Computed values

Q: What does rev-vdW-DF2 give for WHfS2Se2 (P3m1)?
A: The mass per unit volume is 7.590 g/cm³, the mean nearest-neighbour distance is 2.525 Å, the unit-cell edge length a is 3.487 Å, the c-axis length is 12.14 Å and the Hf-site bond length averaged over the 6 nearest neighbours is 2.574 Å.

Task: estimate the AM05 result for Zr8O13 (R-3).
Answer: calculated VBM–CBM gap 0.79 eV

Q: What does DFT (PBEsol) give for ZnCdIn4Se8 (C2) (-0.5% [001] uniaxial strain)?
A: The atomic volume is 27.3 Å³ per atom.

Task: estimate the r2SCAN meta-GGA result for wurtzite beryllium selenide.
Answer: atomic volume 17.3 Å³ per atom

Q: What does PBE+U give for SrInNiO4 (Pnma)?
A: The formation energy per atom is -1.81 eV atom⁻¹.

Measurements on unstrained Te (P3121) find a band gap of 0.33 eV (0 K, direct).
Q: What does GW (G₀W₀@PBE) give for t-tellurium (under biaxial strain of -0.75% in the (10-10) plane)?
A: The calculated smallest direct gap is 0.516 eV.

Task: estimate the MACE-MPA-0 (machine-learned potential) result for NaLaSn2O6 (C2/m) (remark: without LO-TO splitting).
Answer: highest phonon wavenumber at q = 0 (without LO–TO splitting) 695 cm⁻¹

Task: estimate the HSE06 hybrid DFT result for Al4HfGeSi2O14 (Cm).
Answer: calculated smallest direct gap 5.894 eV